When monoclinic CoGe (space group C2/m) is calculated with rVV10, the average DOS within approximately ±0.2 eV of the Fermi level is 0.590 states/eV per atom.
When tungsten is calculated with DFT (PBEsol), the average DOS within approximately ±0.2 eV of the Fermi level is 0.463 states/eV per atom, the ⟨v_F⟩ is 8.083 10⁵ m/s, the arithmetic mean of the Voigt and Reuss shear moduli is 156.9 GPa, the Young's modulus E in the Hill approximation is 405.0 GPa, the elastic constant C11 is 547.4 GPa and the elastic constant C12 is 210.3 GPa. Experiment gives W (Im-3m) a shear modulus of 150 GPa, a Young's modulus of 390 GPa (fibre, tensile), a C11 of 521 GPa (single crystal) and a C12 of 198 GPa (cubic, single crystal, 293 K).
We ran TASK on Rh7Sn3 (space group #12) (pressure: 3 GPa) and found that its average DOS within approximately ±0.2 eV of the Fermi level is 0.572 states/eV per atom.
We ran SCAN on CuInSn (space group P4mm) (at 2 GPa) and found that its average DOS within approximately ±0.2 eV of the Fermi level is 0.370 states/eV per atom.